formula, space group, case, functional, lowest zone-center optical phonon frequency from r2SCAN (imaginary modes shown as negative) [1/cm], r2SCAN frequency of the highest-lying Γ phonon before the LO-TO correction [1/cm], "ω_min at cell-doubling q-points (r2SCAN, negative if imaginary) [1/cm]", "frequency of the most unstable phonon mode from r2SCAN (negative, or 0 if all modes are stable) [1/cm]", ω_max (r2SCAN) [1/cm], average phonon frequency ⟨ω⟩ calculated with r2SCAN [1/cm]
As6Re3Sn, "R-3m, no. 166", element: Sn, "r²SCAN+rVV10, harmonic", 73, 273, 70, 0, 282, 189